DFT results

r²SCAN+D3(BJ) predicts that Li2Ag2TiS4 [I-42m] has a hole effective mass mh* harmonically averaged over directions of 0.786 m_0. DFT-PBEsol predicts that Al₃AsP₂ [P3m1, #156] (-0.75% uniaxial deformation along [11̄00]) has a ΔE vs. the undeformed cell of 0.451 meV per atom and a σ (uniaxial, tension positive) of -0.873 GPa. DFT-PBEsol predicts that GeNd₂Ni₂Si [P6̄m2, #187] has a calculated density of 7.418 g/cm³ and an average nearest-neighbor distance of 2.574 Å. PET-OMat-S+D3(BJ) (machine-learned potential) gives AlBaGaTe₄ [P4/nbm, #125] a shear modulus (VRH average) of 14.74 GPa, a Hill-averaged Young's modulus of 36.74 GPa, a second-order elastic constant C11 of 37.90 GPa, a second-order elastic constant C12 of 15.35 GPa, a second-order elastic constant C13 of 14.43 GPa and a second-order elastic constant C33 of 55.83 GPa. DFT-HSE06 predicts that Cu₂Ga₂MgTi [P3̄m1, #164] (in the MgScCu₂Ga₂ lattice) has an average DOS within approximately ±0.2 eV of the Fermi level of 0.256 states/eV per atom. SOGGA predicts that AlAuTe₂ [I4̄2d, #122] has a lowest Γ-point phonon frequency excluding acoustic modes (imaginary reported as negative) of 22.25 cm⁻¹. DFT-HSE06 predicts that Cl₂Cs₂K₂O [I4/mmm, #139] has a calculated density of 3.008 g/cm³, an average nearest-neighbor distance of 2.893 Å, a unit-cell parameter a of 5.210 Å and an average nearest-neighbor distance at the 9-coordinate Cl site of 3.603 Å. DFT-r2SCAN gives Si₃Sn [Cmcm, #63] an average DOS within approximately ±0.2 eV of the Fermi level of 0.108 states/eV per atom. DFT-PBEsol predicts that LuO₃Sc [P6̄m2, #187] has a Debye temperature ΘD from the average sound velocity of 433.5 K. DFT-r2SCAN predicts that NbRu₃Ta₂Ti₃V₃ [Cmm2, #35] has a volume per atom of 15 Å3/atom. DFT-HSE06 gives AsCd₄P₂Rb [P4/mmm, #123] a theoretical Eg of 0.9 eV. DFT-r2SCAN predicts that GaMgSnY [Pmmm, #47] has a volume per atom of 22 Å3/atom.